Task: estimate the Stillinger-Weber (force field) result for an atomically thin sheet of MoSeTe (uniaxially strained by +1.5% along a shortest lattice vector) (remark: without LO-TO splitting).
Answer: highest zone-center phonon 379 cm⁻¹